DFT (r2SCAN) gives the complex formed by a zinc-on-gallium antisite and a gallium-on-zinc antisite in InGaZnO4 in #10 (0 charge state, Ga and Zn arranged in ordered rows) (remark: such values missed their lab check, which had only other elements) an initial-state ΔBE(Ga 2p) vs. defect-free crystal (single atom at r = 3.7 Å from defect center) of 0.04 eV and an initial-state ΔBE(Zn 2p) vs. defect-free crystal (single atom at r = 4.3 Å from defect center) of -0.10 eV. r2SCAN+rVV10 gives a supported Ta cluster of 4 atoms on α-SiO2(101) (cristobalite) with 4.9 single SiOH/nm² (adsorption only, no surface reaction) (remark: this method missed its lab check; may include a change of the surface itself; rests on an intact structure that is metastable against reacting with the surface) an energy of the heaped or upright form less the flat-lying form of -0.52 eV.